Q: What does GGA-PBEsol give for OsSrCs₂O₆ (Fm-3m, No. 225) (remark: doubtful)?
A: The orientationally averaged effective hole mass (harmonic average) is 3.682 m₀.

Task: estimate the PBE0-1/3 result for MgNa₂KH₅ (Immm, No. 71).
Answer: calculated VBM–CBM gap 5.22 eV

Task: estimate the r²SCAN result for TiSi₂C₃ (P3m1, No. 156) (-0.5% equibiaxial strain in (10-10)).
Answer: length of lattice vector c 7.829 angstrom, crystal density 3.474 g/cm^3, average nearest-neighbor distance ⟨dNN⟩ 1.905 angstrom, shortest Ti nearest-neighbour distance 1.981 angstrom, longest Ti–neighbour distance in the first coordination sphere 2.072 angstrom and out-of-plane strain ε⊥ for the (10-10) orientation 0.243 %

Task: estimate the rSCAN result for TiLi₂N₂ (P-3m1, No. 164) (using the Li₂HfN₂ cell parameters).
Answer: calculated VBM–CBM gap 1.30 eV